Q: What does HISS give for the complex formed by O at an interstitial site and a C self-interstitial in 4H-SiC (total magnetic moment 0 μB for q = +2 and 1 μB for q = +1) (remark: such barriers missed their lab check, and real ones can be far lower)?
A: The nonradiative electron capture barrier in the Marcus approximation, charge state +2 before capture is 1.83 eV, the height of the crossing point above the initial-state minimum in the configuration coordinate diagram, hole capture at q = +1 is 0.36 eV and the Marcus barrier for valence-band hole capture by the +1 charge state is 0.35 eV.

Task: estimate the r²SCAN result for a Si vacancy near the interface of pseudomorphic Si0.5Ge0.5 on Si(001) (2.1 Å into the Si0.5Ge0.5 from interface 1, at a site bonded to 1 Ge + 3 Si) (remark: one site in one model; the same calculation in HSE06 missed its lab check).
Answer: (0/-1) charge transition level above the VBM of Si<sub>0.5</sub>Ge<sub>0.5</sub> 0.15 eV

Task: estimate the RPBE//rev-vdW-DF2 result for N<sub>2</sub> on Al/Cu-terminated η2-CuAl(001) (axis setting b < c < a) (remark: the same calculation in rev-vdW-DF2 missed its lab check).
Answer: adsorbate binding energy (negative = attractive) 0.11 eV and formation energy w.r.t. NH<sub>3</sub>(g) + H<sub>2</sub>(g) 1.72 eV

Task: estimate the RPBE//rev-vdW-DF2 result for CH<sub>2</sub>CN adsorbed on the (010) surface of NiSi with mixed Ni/Si termination (lattice parameters b < a < c) (remark: the same calculation in rev-vdW-DF2 missed its lab check).
Answer: energy of formation from CH<sub>4</sub>(g), NH<sub>3</sub>(g) and H<sub>2</sub>(g) 3.27 eV

Q: What does rev-vdW-DF2 give for the band of the antisymmetric Si-O stretch of O bonded to two Si (one mode per cell) at the reacting site after the step O-H* + SiMe3(NMe2) → O-SiMe3* + HNMe2 on α-cristobalite SiO<sub>2</sub>(101) surface with 2.4 trimethylsiloxy and 2.4 OH groups per nm² (supercell cross-section 1.6 nm²) (remark: one of several forms of this termination; the product may have lower forms)?
A: The average length of the bonds undergoing the stretching vibration is 1.637 Å.

Task: estimate the PBEsol on r2SCAN+rVV10 geometries result for a wurtzite AlN(0001) thin-film capacitor with its top and bottom Pt(111) electrodes shorted together (8 cation planes thick, fcc Pt strained to fit the film, abrupt single-domain model, with 1 N removed and 1 O added for each outermost cation at its top interface, polarized away from the top interface) (remark: not checked against measurements; an electrode reconstructed; an electrode reconstructed in the reference capacitor).
Answer: Δ(E<sub>CBM</sub> − E<sub>F</sub>) at the top interface relative to the stoichiometric termination -0.61 eV

Task: estimate the rev-vdW-DF2 result for the surface reaction CF(a) → C(a) + F(a) on the Ir(100) facet (remark: this method missed its lab check).
Answer: intrinsic activation energy of the surface step, from the adsorbed reactant 1.31 eV

Q: What does B3LYP-D4/C-PCM give for the first transition state in the aqueous cleavage of the Si-O bond of Si(OH)-O at a corner of the cube Si8O12, whose other corners bear H (a cluster model of SiO2) by acid hydrolysis with H3O⁺ (3 further explicit waters, etchant at 1 mol/L, associative path; at this point: Si-O forms and H transfer)?
A: The Si(central)–O(leaving) bond length is 1.631 Å, the imaginary frequency magnitude is 136 1/cm, the d(Si–O) of the forming bond is 2.124 Å and the angle of the bond being formed to the leaving-group bond is 82 degrees.

Task: estimate the HSE06-D3(BJ)//r2SCAN+rVV10 result for the reaction GeH3CH3(g) → GeH2CH3* + H* (dissociative adsorption; GeH2CH3 goes to the Ge rest atom and H to the Ge adatom) at an adatom and the nearest rest atom (bare Ge and bare Ge) on clean Ge(111)-(2×2) adatom reconstruction (periodic surface cell, 1.66 nm²) (remark: not checked against measurements).
Answer: adsorption energy before reaction, E(adsorbed) − E(separated) -0.44 eV and reaction energy ΔE, separated reactants → product -1.33 eV

Task: estimate the r²SCAN result for vacancy-assisted Ge migration in Al<sub>3</sub>Ru<sub>2</sub> in I4/mmm, #139 (on the Al sublattice, in a pair with one Al vacancy) (remark: not checked against measurements; an upper bound; activation energies built on it missed their lab check).
Answer: barrier to migration parallel to the (001) plane 1.05 eV, upper bound on the migration barrier for three-dimensional diffusion 3.52 eV and peak energy of the highest impurity–vacancy exchange step, measured from the most strongly bound impurity–vacancy pair 0.98 eV

Q: What does HSE06 ΔSCF on r2SCAN geometries give for a Zn atom (neighbours O at 1.95, 1.97, 2.01 and 2.03 Å; nearest metal Zn at 3.06 Å) in amorphous In-Zn oxide (In:Zn = 1:2) (defect-free, quenched sample 6) (remark: not checked against measurements; a learned potential made the glass)?
A: The Zn 2p BE shift vs. mean Zn BE of the defect-free film is -0.01 eV.

Task: estimate the HSE result for F_O in amorphous In-Ga-Zn-O (In:Ga:Zn = 1:2:1) (O site with initial bond lengths O–Ga = 1.95 and 1.98 Å, O–Zn = 2.03 Å, O–In = 2.16 Å) (remark: a learned potential made the glass; not checked against measurements; one site in one model).
Answer: Fermi level, counted upwards from the conduction band minimum, at which the ion takes two electrons and parts into a neutral O vacancy and a distant ion (charge +1) 0.65 eV